r²SCAN run on VHfSi (P4/nmm), (001) surface, terminated by Hf over Si finished: E_surf = 2.44 J/m²
r²SCAN run on InTiZr2N (P4/mmm), (110) surface, terminated by a half layer of Zr over TiInN finished: E_surf = 2.10 J/m²
r²SCAN run on BaCuTeF (P4/nmm), (102) surface, ending in CuF over BaTe finished: E_surf = 0.35 J/m²
r²SCAN run on MgSO4 (Pnma), (100) surface, ending in half a plane of Mg over 3 O finished: E_surf = 1.02 J/m²
r²SCAN run on AuCaAs (P63/mmc), (0001) surface, terminated by a half layer of Ca over AuAs finished: E_surf = 0.90 J/m²
r2SCAN+U+rVV10 run on Cr2Cs3Br9 (P63/mmc), (10-10) surface, terminated by a half layer of Cs over Br finished: E_surf = 0.18 J/m²
r²SCAN run on W4Gd2O15 (P21/c), (011) surface, terminated by O over 2 O finished: E_surf = 0.57 J/m²
r²SCAN run on zirconium (Zr) (P63/mmc), (10-10) surface, terminated by Zr over 2 Zr finished: E_surf = 1.72 J/m²; vs experimental value: Zr (α (hcp), P63/mmc): mean surface energy = 1.9 J/m²
r²SCAN run on GdAG (Gd3Al5O12) (Ia-3d), (110) surface, terminated by a half layer of Al over O finished: E_surf = 1.79 J/m²
r2SCAN+U run on FeBaF4 (Cmc21), (110) surface, terminated by F over Ba finished: E_surf = 0.61 J/m²
r²SCAN run on Gd3BO3S3 (P-1), (011) surface, terminated by S over O finished: E_surf = 0.75 J/m²
r²SCAN run on NaY3SiS7 (P63), (11-20) surface, ending in half a plane of Na2Si2S2 over 2 S finished: E_surf = 0.74 J/m²
r²SCAN run on TaCa2N3 (Cmc21), (010) surface, terminated by N over Ca2Ta finished: E_surf = 1.46 J/m²
r2SCAN+U run on NiLa4LiO8 (Cmmm), (110) surface, terminated by a half layer of Li over La finished: E_surf = 1.04 J/m²
r²SCAN run on Heusler Ga2RhLi, (110) surface, terminated by Ga2RhLi over Ga2RhLi finished: E_surf = 1.03 J/m²
r²SCAN run on juangodoyite Na2CuC2O6, (100) surface, terminated by NaO over O finished: E_surf = 0.52 J/m²